Calculations on an O atom (neighbours Zn at 1.87 Å (which has 3 O), Zn at 1.96 Å (4 O), Zn at 1.97 Å (5 O), In at 2.26 Å (5 O); 2.96 Å from the defect) at an O vacancy (charge +2; the missing O was bonded to 1 Ga and 2 Zn; nearest metals Zn at 2.4 Å, Zn at 2.5 Å, Ga at 3.0 Å, Zn at 3.1 Å and Ga at 3.3 Å) in a-In–Ga–Zn–O with cation ratio In:Ga:Zn = 1:1:2 (broadening of 1 eV, energy axis shifted so the ZnO peak matches experiment) with LAK with a full core hole on r2SCAN geometries (remark: not checked against measurements; a learned potential made the glass) yield a peak cross-section of the O K-edge absorption (1st of 3 peaks) of 0.97 Mb, a peak cross-section of the O K-edge absorption (2nd of 3 peaks) of 0.48 Mb and a peak cross-section of the O K-edge absorption (3rd of 3 peaks) of 0.57 Mb.
With r2SCAN with half a core hole, we obtain for the mean spectrum of 8 random O atoms in amorphous In-Ga oxide (In:Ga = 2:1) (defect-free, quenched sample 7, 1 eV broadening, energy scale calibrated to ZnO's measured peak) (remark: not checked against measurements; a learned potential made the glass) a peak cross-section of the O K-edge absorption (1st of 2 peaks) of 0.99 Mb and a peak cross-section of the O K-edge absorption (2nd of 2 peaks) of 0.88 Mb.
With r2SCAN with a full core hole, we obtain for an O atom (neighbours Ga at 1.86 Å (which has 4 O), Ga at 1.90 Å (4 O), Zn at 2.10 Å (4 O)) in amorphous InGaZnO4 cooled from the melt at 270 K/ps (non-defective cell, melt-quench realization 8, spectrum broadened by 1 eV, photon energies calibrated using the experimental ZnO peak) (remark: not checked against measurements; a learned potential made the glass) a peak cross-section of the O K-edge absorption (1st of 2 peaks) of 1.07 Mb and a peak cross-section of the O K-edge absorption (2nd of 2 peaks) of 1.14 Mb.
With r2SCAN with a full core hole, we obtain for an O atom (neighbours Ga at 1.86 Å (which has 4 O), Zn at 1.97 Å (4 O), Zn at 2.01 Å (4 O), Zn at 2.34 Å (4 O); 1.54 Å from the defect) at an O vacancy (charge +2; the missing O was bonded to 2 Ga and 2 Zn; nearest metals Zn at 1.6 Å, Zn at 2.1 Å, Ga at 2.4 Å, Ga at 2.9 Å and Zn at 3.1 Å) in amorphous gallium zinc oxide with an atomic Ga:Zn ratio of 1:2 (broadening of 1 eV, energy axis shifted so the ZnO peak matches experiment) (remark: not checked against measurements; a learned potential made the glass; includes a lasting rearrangement of the glass) a peak cross-section of the O K-edge absorption (1st of 3 peaks) of 1.37 Mb, a peak cross-section of the O K-edge absorption (2nd of 3 peaks) of 0.77 Mb and a peak cross-section of the O K-edge absorption (3rd of 3 peaks) of 0.52 Mb.
With r2SCAN with half a core hole, we obtain for an O atom (neighbours Ga at 1.86 Å (which has 5 O), Ga at 1.90 Å (4 O), In at 2.12 Å (6 O)) in a-In–Ga–Zn–O with cation ratio In:Ga:Zn = 2:3:1 (non-defective cell, melt-quench realization 6, spectrum broadened by 1 eV, photon energies calibrated using the experimental ZnO peak) (remark: not checked against measurements; a learned potential made the glass) a peak cross-section of the O K-edge absorption (1st of 3 peaks) of 1.29 Mb, a peak cross-section of the O K-edge absorption (2nd of 3 peaks) of 0.81 Mb and a peak cross-section of the O K-edge absorption (3rd of 3 peaks) of 0.89 Mb.
Calculations on an O atom (neighbours Zn at 1.94 Å (which has 3 O), Zn at 1.98 Å (4 O), Zn at 2.05 Å (4 O), Zn at 2.25 Å (3 O); 2.91 Å from the defect) at an O vacancy (charge 0; the missing O was bonded to 1 In and 3 Zn; nearest metals Zn at 1.5 Å, Zn at 2.0 Å, Zn at 2.4 Å, In at 2.5 Å and Zn at 3.1 Å) in amorphous indium zinc oxide with an atomic In:Zn ratio of 1:5 (broadening of 1 eV, energy axis shifted so the ZnO peak matches experiment) with LAK with a full core hole on r2SCAN geometries (remark: not checked against measurements; a learned potential made the glass) yield a peak cross-section of the O K-edge absorption (1st of 2 peaks) of 0.94 Mb and a peak cross-section of the O K-edge absorption (2nd of 2 peaks) of 1.16 Mb.
Calculations on an O atom (neighbours Ga at 1.81 Å (which has 4 O), Ga at 1.84 Å (4 O), Zn at 2.16 Å (4 O)) in amorphous gallium zinc oxide with an atomic Ga:Zn ratio of 1:1 (non-defective cell, melt-quench realization 1, spectrum broadened by 1 eV, photon energies calibrated using the experimental ZnO peak) with r2SCAN with half a core hole (remark: not checked against measurements; a learned potential made the glass) yield a peak cross-section of the O K-edge absorption (1st of 2 peaks) of 1.29 Mb and a peak cross-section of the O K-edge absorption (2nd of 2 peaks) of 0.47 Mb.
With r2SCAN with half a core hole, we obtain for an O atom (neighbours Zn at 1.90 Å (which has 5 O), In at 2.09 Å (5 O), In at 2.13 Å (6 O), In at 2.25 Å (6 O)) in amorphous indium zinc oxide with an atomic In:Zn ratio of 2:1 (non-defective cell, melt-quench realization 6, spectrum broadened by 1 eV, photon energies calibrated using the experimental ZnO peak) (remark: not checked against measurements; a learned potential made the glass) a peak cross-section of the O K-edge absorption (1st of 2 peaks) of 0.93 Mb and a peak cross-section of the O K-edge absorption (2nd of 2 peaks) of 1.17 Mb.
Calculations on an O atom (neighbours Ga at 1.94 Å (which has 4 O), Zn at 1.98 Å (4 O), Ga at 1.99 Å (6 O); 2.19 Å from the defect) at an O vacancy (charge 0; the missing O was bonded to 3 Ga; nearest metals Ga at 1.6 Å, Ga at 2.5 Å, Zn at 2.6 Å, Ga at 2.6 Å and Ga at 3.3 Å) in a-In–Ga–Zn–O with cation ratio In:Ga:Zn = 1:3:2 (broadening of 1 eV, energy axis shifted so the ZnO peak matches experiment) with LAK with a full core hole on r2SCAN geometries (remark: not checked against measurements; a learned potential made the glass) yield a peak cross-section of the O K-edge absorption (1st of 3 peaks) of 1.12 Mb, a peak cross-section of the O K-edge absorption (2nd of 3 peaks) of 0.74 Mb and a peak cross-section of the O K-edge absorption (3rd of 3 peaks) of 0.75 Mb.
With r2SCAN with half a core hole, we obtain for an O atom (neighbours Ga at 1.83 Å (which has 4 O), Ga at 1.87 Å (4 O), Zn at 2.00 Å (4 O)) in amorphous gallium zinc oxide with an atomic Ga:Zn ratio of 2:1 (non-defective cell, melt-quench realization 5, spectrum broadened by 1 eV, photon energies calibrated using the experimental ZnO peak) (remark: not checked against measurements; a learned potential made the glass) a peak cross-section of the O K-edge absorption (1st of 4 peaks) of 1.21 Mb, a peak cross-section of the O K-edge absorption (2nd of 4 peaks) of 1.44 Mb, a peak cross-section of the O K-edge absorption (3rd of 4 peaks) of 0.69 Mb and a peak cross-section of the O K-edge absorption (4th of 4 peaks) of 0.42 Mb.
Calculations on the mean spectrum of 8 random O atoms in a-In–Ga–Zn–O with cation ratio In:Ga:Zn = 2:1:3 (non-defective cell, melt-quench realization 1, spectrum broadened by 1 eV, photon energies calibrated using the experimental ZnO peak) with r2SCAN with half a core hole (remark: not checked against measurements; a learned potential made the glass) yield a peak cross-section of the O K-edge absorption (1st of 2 peaks) of 1.02 Mb and a peak cross-section of the O K-edge absorption (2nd of 2 peaks) of 0.88 Mb.
Calculations on an O atom (neighbours Ga at 1.86 Å (which has 4 O), Ga at 1.88 Å (5 O), Ga at 2.20 Å (5 O)) in amorphous In-Ga oxide (In:Ga = 1:5) (defect-free, quenched sample 8, 1 eV broadening, energy scale calibrated to ZnO's measured peak) with LAK with a full core hole on r2SCAN geometries (remark: not checked against measurements; a learned potential made the glass) yield a peak cross-section of the O K-edge absorption (1st of 4 peaks) of 1.42 Mb, a peak cross-section of the O K-edge absorption (2nd of 4 peaks) of 0.70 Mb, a peak cross-section of the O K-edge absorption (3rd of 4 peaks) of 0.53 Mb and a peak cross-section of the O K-edge absorption (4th of 4 peaks) of 0.47 Mb.
With LAK with a full core hole on r2SCAN geometries, we obtain for an O atom (neighbours In at 2.12 Å (which has 6 O), In at 2.19 Å (5 O), In at 2.27 Å (6 O)) in amorphous In-Zn oxide (In:Zn = 5:1) (defect-free, quenched sample 4, 1 eV broadening, energy scale calibrated to ZnO's measured peak) (remark: not checked against measurements; a learned potential made the glass) a peak cross-section of the O K-edge absorption (1st of 3 peaks) of 0.86 Mb, a peak cross-section of the O K-edge absorption (2nd of 3 peaks) of 0.98 Mb and a peak cross-section of the O K-edge absorption (3rd of 3 peaks) of 0.28 Mb.
With LAK with a full core hole on r2SCAN geometries, we obtain for an O atom (neighbours Ga at 1.86 Å (which has 4 O), In at 2.19 Å (6 O), In at 2.36 Å (6 O), In at 2.54 Å (6 O)) in a-In–Ga–Zn–O with cation ratio In:Ga:Zn = 3:2:1 (non-defective cell, melt-quench realization 8, spectrum broadened by 1 eV, photon energies calibrated using the experimental ZnO peak) (remark: not checked against measurements; a learned potential made the glass) a peak cross-section of the O K-edge absorption (1st of 3 peaks) of 0.96 Mb, a peak cross-section of the O K-edge absorption (2nd of 3 peaks) of 1.09 Mb and a peak cross-section of the O K-edge absorption (3rd of 3 peaks) of 0.38 Mb.
Calculations on an O atom (neighbours Ga at 1.90 Å (which has 4 O), Ga at 1.90 Å (5 O), Ga at 2.12 Å (5 O), Zn at 2.14 Å (4 O); 3.09 Å from the defect) at an O vacancy (charge +2; the missing O was bonded to 3 Ga and 1 Zn; nearest metals Ga at 2.1 Å, Ga at 2.3 Å, Ga at 2.8 Å, Zn at 2.9 Å and Ga at 3.1 Å) in amorphous gallium zinc oxide with an atomic Ga:Zn ratio of 5:1 (broadening of 1 eV, energy axis shifted so the ZnO peak matches experiment) with r2SCAN with a full core hole (remark: not checked against measurements; a learned potential made the glass; includes a lasting rearrangement of the glass) yield a peak cross-section of the O K-edge absorption (1st of 2 peaks) of 1.14 Mb and a peak cross-section of the O K-edge absorption (2nd of 2 peaks) of 1.25 Mb.
With LAK with a full core hole on r2SCAN geometries, we obtain for an O atom (neighbours Zn at 1.93 Å (which has 5 O), In at 2.06 Å (6 O), In at 2.07 Å (5 O)) in a-In–Ga–Zn–O with cation ratio In:Ga:Zn = 4:2:3 (non-defective cell, melt-quench realization 5, spectrum broadened by 1 eV, photon energies calibrated using the experimental ZnO peak) (remark: not checked against measurements; a learned potential made the glass) a peak cross-section of the O K-edge absorption (1st of 3 peaks) of 0.87 Mb, a peak cross-section of the O K-edge absorption (2nd of 3 peaks) of 0.89 Mb and a peak cross-section of the O K-edge absorption (3rd of 3 peaks) of 0.69 Mb.